Formula  Symmetry  Theory  Remark  Result
ordered Mg<sub>0.75</sub>Cd<sub>0.25</sub>O  Cmmm, #65  PBEsol  doubtful  directionally averaged hole effective mass (harmonic mean) 1.334 mₑ
CoAgCuBr<sub>4</sub>  I-4, #82  BEEF-vdW  -  directionally averaged hole effective mass (harmonic mean) 2.494 mₑ; maximum atom-resolved spin moment 2.372 μB; alloy formation enthalpy from the I-42m parent compounds Cu<sub>2</sub>CoBr<sub>4</sub> and Ag<sub>2</sub>CoBr<sub>4</sub> -0.554 meV atom⁻¹
HfLi<sub>2</sub>Rb<sub>2</sub>Se<sub>4</sub>  C222, #21  LDA  -  directionally averaged hole effective mass (harmonic mean) 1.009 mₑ
AlGa<sub>2</sub>ScO<sub>6</sub>  R-3, #148  PBEsol  doubtful  directionally averaged hole effective mass (harmonic mean) 2.382 mₑ
ordered Sn<sub>0.1</sub>Ge<sub>0.3</sub>Si<sub>0.6</sub>  Imm2, #44  BEEF-vdW  doubtful: the gap is so narrow that the bands may be inverted  directionally averaged hole effective mass (harmonic mean) 0.157 mₑ
ScSbS<sub>2</sub>F<sub>2</sub>  Pmn2<sub>1</sub>, #31  optB88-vdW  doubtful  directionally averaged hole effective mass (harmonic mean) 0.979 mₑ
CdPb2SeTe2  I-4m2  PBEsol  doubtful  directionally averaged hole effective mass (harmonic mean) 1.116 mₑ
Be<sub>2</sub>Cd<sub>3</sub>SeTe<sub>4</sub>  I-4m2, #119  PBEsol+U  -  directionally averaged hole effective mass (harmonic mean) 0.208 mₑ
ordered Cd<sub>0.6</sub>Hg<sub>0.4</sub>Te  R3m, #160  rMGGAC  -  directionally averaged hole effective mass (harmonic mean) 0.246 mₑ
SnSrSeTe  Pmm2, #25  OFR2  -  directionally averaged hole effective mass (harmonic mean) 0.121 mₑ
Bi<sub>2</sub>Sr<sub>2</sub>Ba  P-3m1, #164  PBEsol  doubtful: two programs disagree under PBEsol  directionally averaged hole effective mass (harmonic mean) 0.209 mₑ
SnNaCl<sub>3</sub>  Cmc2<sub>1</sub>, #36  LDA  -  directionally averaged hole effective mass (harmonic mean) 1.285 mₑ
ordered Na<sub>0.5</sub>Li<sub>1.5</sub>BeTeS  Cm, #8  HISS  doubtful  directionally averaged hole effective mass (harmonic mean) 0.561 mₑ
Os4Si3Ge  R3  r²SCAN  -  directionally averaged hole effective mass (harmonic mean) 0.844 mₑ
GdTeF  P4/nmm, #129  r²SCAN  -  directionally averaged hole effective mass (harmonic mean) 0.365 mₑ; G<sub>H</sub> 37.68 GPa; Hill Young's modulus E<sub>H</sub> 96.40 GPa; elastic tensor component C<sub>11</sub> 128.0 GPa; elastic tensor component C<sub>12</sub> 61.98 GPa; elastic tensor component C<sub>13</sub> 56.78 GPa
SrCd<sub>2</sub>S<sub>3</sub>  Immm, #71  PBEsol  -  directionally averaged hole effective mass (harmonic mean) 0.444 mₑ; G<sub>H</sub> 30.11 GPa; Hill Young's modulus E<sub>H</sub> 78.78 GPa; ν<sub>VRH</sub> 0.308; polycrystalline longitudinal sound velocity 4.585 km/s
AgNaS  P4/nmm, #129  TASK  -  directionally averaged hole effective mass (harmonic mean) 0.725 mₑ
Zn<sub>5</sub>CdS<sub>5</sub>Se  P3m1, #156  PBEsol+D3  -  directionally averaged hole effective mass (harmonic mean) 0.431 mₑ
ZrLiNO  P-6m2, #187  SCAN  -  directionally averaged hole effective mass (harmonic mean) 1.255 mₑ
ordered KLi<sub>2</sub>As<sub>0.5</sub>Sb<sub>0.5</sub>  Pmm2, #25  BLYP  doubtful  directionally averaged hole effective mass (harmonic mean) 0.373 mₑ
MgCsRbBr<sub>2</sub>Cl<sub>2</sub>  I4mm, #107  TASK  -  directionally averaged hole effective mass (harmonic mean) 2.277 mₑ
Al<sub>2</sub>GeO<sub>5</sub>  Cmcm, #63  HLE17  doubtful  directionally averaged hole effective mass (harmonic mean) 2.357 mₑ
BaHfS3  Cmmm  r²SCAN  -  directionally averaged hole effective mass (harmonic mean) 0.675 mₑ
NbLaSr<sub>2</sub>O<sub>6</sub>  R-3, #148  r²SCAN  doubtful  directionally averaged hole effective mass (harmonic mean) 3.139 mₑ